Simulation summary

We ran DFT-PBEsol on the (110) surface of FeNi5 (P4/mmm) (3.5 Å film) and found that its net magnetic moment μ is 1.06 μB/atom.